CsRbAuP [Ama2]
functional: PBEsol
hole effective mass (harmonic mean over directions): 1.526 m_e
polycrystalline shear modulus in the Voigt-Reuss-Hill approximation: 7.03 GPa
Hill Young's modulus EH: 18.89 GPa
νH: 0.344
polycrystalline longitudinal sound velocity: 2.256 km/s